Calculated properties

At the GGA-PBEsol level, PbSc2ZrO6 [R32] (at 12 GPa) shows a relative volume variation of -7.074 %.
At the GGA-PBEsol level, AlB₅N₆ [R3] (under an applied pressure of 6 GPa) shows a relative volume variation of -1.724 %.
At the r2SCAN meta-GGA level, AlIn₂P₂As [P3m1] (under an applied pressure of 1.5 GPa) shows a relative volume variation of -2.021 %.
According to r2SCAN meta-GGA, Sn₂Cu₃Pd₃ [R3̄m] (under an applied pressure of 16 GPa) has a relative volume variation of -8.252 %.
According to DFT-LDA, MnTiCa₂O₆ [P4/mmm] (under an applied pressure of 8 GPa) (remark: not the ground state) has a relative volume variation of -3.486 %.
At the GGA-PBE level, Te₂MoO₉ [P3̄m1] (under an applied pressure of 15 GPa) shows a relative volume variation of -6.621 %.
According to GGA-PBE, WHfO₅ [I4mm] (under an applied pressure of 6 GPa) has a relative volume variation of -4.627 %.
According to GGA-PBEsol, Ru₂BiAsO₆ [R3] (under an applied pressure of 6 GPa) has a relative volume variation of -4.162 %.
At the r2SCAN+D3(BJ) level, GaBiSe₂Te [P3m1] (under an applied pressure of 0.5 GPa) shows a relative volume variation of -1.444 %.
According to PBE+D3(BJ), AlBNAs [P6̄m2] (under an applied pressure of 1.5 GPa) has a relative volume variation of -4.176 %.
According to GGA-PBEsol, CdZnS2 [P-4m2] (at 4.5 GPa) has a relative volume variation of -5.546 %.
At the GGA-PBEsol level, Zr₃PbBa₂O₉ [P4/mmm] (under an applied pressure of 7.5 GPa) shows a relative volume variation of -4.063 %.
According to GGA-PBEsol, Ga₆AgIr [P6̄m2] (under an applied pressure of 4 GPa) has a relative volume variation of -3.914 %.
According to r2SCAN+rVV10, PbSi₄C₃Ge₂ [R3m] (under an applied pressure of 2 GPa) has a relative volume variation of -2.127 %.
According to GGA-PBEsol, ordered ZnS₀.₅Se₀.₅ [P3m1] (under an applied pressure of 1 GPa) has a relative volume variation of -1.344 %.
According to PBE+D3(BJ), t-selenium (under an applied pressure of 0.5 GPa) has a relative volume variation of -2.004 %.
At the PBE+D3(BJ) level, sulfur [P3₂21] (under an applied pressure of 1.5 GPa) shows a relative volume variation of -10.33 %.
According to GGA-PBEsol, ordered PbS₀.₂Te₀.₈ [I4/mmm] (under an applied pressure of 1 GPa) has a relative volume variation of -2.058 %.
At the rVV10 level, MoSnS₃Se [P3m1] (under an applied pressure of 3 GPa) shows a relative volume variation of -6.314 %.
According to GGA-PBEsol, GeTaCSn [P3m1] (at 4 GPa) has a relative volume variation of -3.946 %.
According to DFT-LDA, BaSrZr2O6 [P4/mmm] (at 12 GPa) has a relative volume variation of -5.839 %.
According to GGA-PBEsol, BaSnCO [P3m1] (at 4 GPa) has a relative volume variation of -4.880 %.
At the GGA-PBE level, GaBAs₂ [R3m] (under an applied pressure of 12 GPa) shows a relative volume variation of -10.69 %.
At the GGA-PBE level, Cu2PbPAs [P4mm] (at 4 GPa) shows a relative volume variation of -6.080 %.